DFT results

Q: What does r2SCAN+rVV10 give for the reaction Hf-O + HBr → Hf-Br + H-O of one molecule with one Hf-O bond in HfO2 in non-crystalline form (one bond selected for low product energy, r = 2.08 Å, CN(attacked Hf) = 6 O, CN(leaving O) = 3 Hf, angles to the bond at the leaving atom 111° and 139°) (remark: this method missed its lab check on reaction energies; a learned potential made the glass; other bonds change too; the search is unsure in glasses with a metal; the molecule falls apart with no barrier)?
A: The Gibbs free energy of reaction at 25 °C with each gas at 1 bar is 0.40 eV, the Gibbs free energy of reaction at 400 °C with each gas at 1 bar is 1.02 eV and the Gibbs free energy of reaction at 900 °C with each gas at 1 bar is 1.83 eV.

Q: What does B2GP-PLYP-D3(BJ)//ωB97X-D3(BJ) give for gaseous TiCp(OMe)2⁻ (singlet, anion of: (cyclopentadienyl)dimethoxotitanium) (remark: a ground state's spin is unsure; more diffuse functions might bind the anion more; the ion is at best metastable)?
A: The relative electronic energy of the triplet (singlet = 0) is 0.07 eV.